DFT results

Q: What does r²SCAN+U shifted to the HSE06 gap give for Fe4Bi3LaO12 [Pm, No. 6]?
A: The index of refraction for b-polarized light (589 nm) is 2.63, the refractive index (589 nm, 24° from c) is 2.63 and the index of refraction at 589 nm along a principal axis tilted 25° from a is 2.66.

Q: What does r²SCAN+rVV10 shifted to the HSE06 gap give for CuPSe3 [C2/m, No. 12]?
A: The index of refraction for b-polarized light (589 nm) is 1.07, the index of refraction at 589 nm along a principal axis tilted 4° from a is 2.14 and the RI at 589 nm (close to the ab-plane normal) is 2.56.